{"formula": "barium peroxide", "sg": "Pnma", "measured": "BaO2 (tetragonal, I4/mmm): density 5.43 g/cm³", "xc": "r²SCAN", "volumetric mass density [g/cm³]": 5.62, "atomization energy per atom [eV per atom]": 4.64}
{"formula": "Ca2AlAsO6", "sg": "Fm-3m", "xc": "r2SCAN+rVV10", "volumetric mass density [g/cm³]": 4.62, "atomization energy per atom [eV per atom]": 5.60}
{"formula": "indium(I) bromide", "sg": "Cmcm", "measured": "density 4.96 g/cm³ (orthorhombic)", "xc": "r2SCAN+rVV10", "volumetric mass density [g/cm³]": 5.20, "atomization energy per atom [eV per atom]": 2.81}
{"formula": "BaAu2", "sg": "P6/mmm", "xc": "GGA-PBE", "volumetric mass density [g/cm³]": 10.10, "atomization energy per atom [eV per atom]": 3.42, "DOS(E_F) [per eV per atom]": 0.30}
{"formula": "MgRuSi", "sg": "P4/nmm", "xc": "r²SCAN", "volumetric mass density [g/cm³]": 5.10, "energy above the convex hull of competing phases [meV per atom]": 11, "atomization energy per atom [eV per atom]": 4.73, "DOS(E_F) [per eV per atom]": 0.39}
{"formula": "MnP-type iron monophosphide", "measured": "density 6.07 g/cm³ (orthorhombic)", "xc": "r²SCAN", "volumetric mass density [g/cm³]": 6.36, "energy above the convex hull of competing phases [meV per atom]": -74, "atomization energy per atom [eV per atom]": 4.47, "DOS(E_F) [per eV per atom]": 0.10}
{"formula": "Hg2NBr", "sg": "P63/mmc", "xc": "r2SCAN+rVV10", "volumetric mass density [g/cm³]": 7.67, "energy above the convex hull of competing phases [meV per atom]": 391, "atomization energy per atom [eV per atom]": 1.81}
{"formula": "Pt2Hg", "sg": "Fd-3m", "xc": "GGA-PBE", "volumetric mass density [g/cm³]": 17.81, "energy above the convex hull of competing phases [meV per atom]": 182, "atomization energy per atom [eV per atom]": 3.62, "DOS(E_F) [per eV per atom]": 1.05}
{"formula": "TlGeCl7", "sg": "P-3", "xc": "vdW-DF-cx", "volumetric mass density [g/cm³]": 3.02, "energy above the convex hull of competing phases [meV per atom]": 9}
{"formula": "ε-Ag3Sn", "measured": "density 9.83 g/cm³ (aged filings)", "xc": "r²SCAN", "volumetric mass density [g/cm³]": 9.74, "energy above the convex hull of competing phases [meV per atom]": 17, "atomization energy per atom [eV per atom]": 2.94, "DOS(E_F) [per eV per atom]": 0.27}
{"formula": "Ti2CH", "sg": "P3m1", "xc": "r²SCAN", "volumetric mass density [g/cm³]": 4.41, "energy above the convex hull of competing phases [meV per atom]": 12, "atomization energy per atom [eV per atom]": 5.62, "DOS(E_F) [per eV per atom]": 0.52}
{"formula": "Li2MgCl4", "sg": "Imma", "xc": "r²SCAN", "volumetric mass density [g/cm³]": 2.12, "energy above the convex hull of competing phases [meV per atom]": -4, "atomization energy per atom [eV per atom]": 3.55}
{"formula": "BaNiGe", "sg": "Pnma", "xc": "r²SCAN", "volumetric mass density [g/cm³]": 5.89, "energy above the convex hull of competing phases [meV per atom]": -41, "atomization energy per atom [eV per atom]": 4.06, "DOS(E_F) [per eV per atom]": 0.64}
{"formula": "Rh3Sb2Te6", "sg": "R-3", "xc": "r²SCAN", "volumetric mass density [g/cm³]": 7.95, "energy above the convex hull of competing phases [meV per atom]": 68, "atomization energy per atom [eV per atom]": 3.56, "DOS(E_F) [per eV per atom]": 0.74}
{"formula": "Th2Pb2C", "sg": "P-3m1", "xc": "r²SCAN", "volumetric mass density [g/cm³]": 11.22, "atomization energy per atom [eV per atom]": 5.31, "DOS(E_F) [per eV per atom]": 0.769}
{"formula": "CeCoC2", "sg": "Amm2", "xc": "r²SCAN", "volumetric mass density [g/cm³]": 7.27, "energy above the convex hull of competing phases [meV per atom]": 10, "atomization energy per atom [eV per atom]": 6.30, "DOS(E_F) [per eV per atom]": 0.33}
{"formula": "TlZn2Ga3S8", "sg": "P-4", "xc": "r2SCAN+rVV10", "volumetric mass density [g/cm³]": 4.38, "energy above the convex hull of competing phases [meV per atom]": 44, "atomization energy per atom [eV per atom]": 3.58}
{"formula": "Ba2CaPd2", "sg": "R-3", "xc": "r²SCAN", "volumetric mass density [g/cm³]": 5.42, "atomization energy per atom [eV per atom]": 3.41}
{"formula": "Y3Ta2Si3", "sg": "P63/mcm", "xc": "r²SCAN", "volumetric mass density [g/cm³]": 7.36, "energy above the convex hull of competing phases [meV per atom]": 136, "atomization energy per atom [eV per atom]": 5.89, "DOS(E_F) [per eV per atom]": 0.58}
{"formula": "CrUO5(SO4)", "sg": "P21/c", "xc": "r2SCAN+rVV10", "volumetric mass density [g/cm³]": 4.35, "energy above the convex hull of competing phases [meV per atom]": 50, "atomization energy per atom [eV per atom]": 5.31}
{"formula": "D024 ZrPd3", "sg": "P63/mmc", "xc": "r²SCAN", "volumetric mass density [g/cm³]": 10.65, "energy above the convex hull of competing phases [meV per atom]": -140, "atomization energy per atom [eV per atom]": 5.34, "DOS(E_F) [per eV per atom]": 0.19}
{"formula": "AgAlO2", "sg": "P63/mmc", "xc": "r2SCAN+rVV10", "volumetric mass density [g/cm³]": 6.35, "energy above the convex hull of competing phases [meV per atom]": -60, "atomization energy per atom [eV per atom]": 5.38}
{"formula": "rubidium zinc fluoride", "sg": "P63/mmc", "xc": "r²SCAN", "volumetric mass density [g/cm³]": 4.29, "energy above the convex hull of competing phases [meV per atom]": 67, "atomization energy per atom [eV per atom]": 3.72}
{"formula": "ErNiIn2", "sg": "Cmcm", "xc": "r²SCAN", "volumetric mass density [g/cm³]": 9.38, "energy above the convex hull of competing phases [meV per atom]": -17, "DOS(E_F) [per eV per atom]": 0.39}
{"formula": "MgNi2In2Sn", "sg": "R3m", "xc": "r²SCAN", "volumetric mass density [g/cm³]": 7.07, "energy above the convex hull of competing phases [meV per atom]": 39, "atomization energy per atom [eV per atom]": 3.38, "DOS(E_F) [per eV per atom]": 0.46}
{"formula": "Ba2NH3", "sg": "P3m1", "xc": "r²SCAN", "volumetric mass density [g/cm³]": 4.30, "atomization energy per atom [eV per atom]": 3.29}
{"formula": "NbRhP", "sg": "Pnma", "xc": "r²SCAN", "volumetric mass density [g/cm³]": 8.85, "energy above the convex hull of competing phases [meV per atom]": -60, "atomization energy per atom [eV per atom]": 6.06, "DOS(E_F) [per eV per atom]": 0.59}
{"formula": "LaPt3Be2", "sg": "P6/mmm", "xc": "r²SCAN", "volumetric mass density [g/cm³]": 13.14, "energy above the convex hull of competing phases [meV per atom]": -39, "atomization energy per atom [eV per atom]": 5.78, "DOS(E_F) [per eV per atom]": 0.30}
{"formula": "cadmium hafnate", "sg": "R-3", "xc": "r²SCAN", "volumetric mass density [g/cm³]": 8.57, "energy above the convex hull of competing phases [meV per atom]": 25, "atomization energy per atom [eV per atom]": 5.95}
{"formula": "magnesium selenite", "sg": "Pnma", "xc": "r²SCAN", "volumetric mass density [g/cm³]": 4.42, "atomization energy per atom [eV per atom]": 4.31}
{"formula": "GdIBrCl", "sg": "P-1", "xc": "r2SCAN+rVV10", "volumetric mass density [g/cm³]": 4.48, "energy above the convex hull of competing phases [meV per atom]": 36, "atomization energy per atom [eV per atom]": 4.23}
{"formula": "YPtAs", "sg": "P63/mmc", "xc": "r²SCAN", "volumetric mass density [g/cm³]": 9.84, "energy above the convex hull of competing phases [meV per atom]": -28, "atomization energy per atom [eV per atom]": 5.60, "DOS(E_F) [per eV per atom]": 0.23}